| formula | case | method | remark | electron-impact ionization rate coefficient (Maxwellian electrons, kT = 2 eV) [m³/s] | electron-impact ionization rate coefficient (Maxwellian electrons, kT = 3 eV) [m³/s] | electron-impact ionization rate coefficient (Maxwellian electrons, kT = 5 eV) [m³/s] | electron-impact ionization rate coefficient (Maxwellian electrons, kT = 10 eV) [m³/s] |
|---|---|---|---|---|---|---|---|
| gaseous Sn(OtBu)3 | name: tris(tert-butoxo)tin | binary-encounter-Bethe (BEB) theory on Hartree-Fock orbitals with an ωB97M-V threshold | not checked against measurements | 5.8e-16 | 5.2e-15 | 4e-14 | 2.3e-13 |
| gaseous GaMe2(Me-amd) | name: (N,N'-dimethylacetamidinato)dimethylgallium | binary-encounter-Bethe (BEB) theory on Hartree-Fock orbitals with an ωB97M-V threshold | not checked against measurements | 7.4e-16 | 4.9e-15 | 3e-14 | 1.5e-13 |
| gaseous InMe2(PH3) | name: dimethyl(phosphine)indium | binary-encounter-Bethe (BEB) theory on Hartree-Fock orbitals with an ωB97M-V threshold | not checked against measurements | 1.5e-15 | 6.9e-15 | 3.1e-14 | 1.3e-13 |
| gaseous Hf(MeCp)2 | name: bis(methylcyclopentadienyl)hafnium | binary-encounter-Bethe (BEB) theory on Hartree-Fock orbitals with an ωB97M-V threshold | not checked against measurements; Hartree-Fock's electronic state may differ from DFT's; a ground state's spin is unsure | 4.3e-15 | 1.8e-14 | 7e-14 | 2.7e-13 |